compound, space group, case, functional, remark, electron effective mass [electron masses]
BaPbO3, Imma, +0.5% uniaxial strain along [100], PBEsol, doubtful: the gap is so narrow that the bands may be inverted, 0.58
La3AlO6, Cm, -, PBE, -, 0.70
hexagonal Rb2Te, "P63/mmc, #194", at 4.5 gigapascals, revPBE+D3(BJ), -, 0.26
orthorhombic FeAs2S4, "Pnma, #62", at 3 gigapascals, PBEsol, doubtful, 0.38
HfZrO4, Pc, +1% uniaxial strain along [001], PBE, "doubtful: differences from other cells or methods may come from unequal k-meshes, smearings or other settings", 1.80
rhombohedral ScGa2AlO6, "R3, #146", -, PBE, -, 0.35
Ba2CaTeO6, Fm-3m, at 12 GPa, r²SCAN+SOC, -, 0.52
rhombohedral In2GaAlS6, "R3, #146", -, PBEsol, -, 0.11
orthorhombic AgTlSe, "Pnma, #62", -, LDA, doubtful: the gap is so narrow that the bands may be inverted, 0.16
GeSi2N4, Pm, +1.6% biaxial strain in the (001) plane, PBE, -, 0.39
orthorhombic Al6P2AsSb3, "Pmm2, #25", -, RPBE, -, 0.28
cubic TiSiO4, "F-43m, #216", -, r2SCAN, -, 3.81
trigonal ScInN2, "P-3m1, #164", -, PBE, -, 0.40
monoclinic InGa3Al4N8, "Cm, #8", +1.5% axial strain along [001] at fixed cross-section, PBEsol, -, 0.22
trigonal LaLuAl2O6, "P-3m1, #164", -, r2SCAN, -, 0.40
cubic BAs, F-43m, +2.25% shear strain between [110] and [001], GFN1-xTB (tight binding), doubtful, 0.35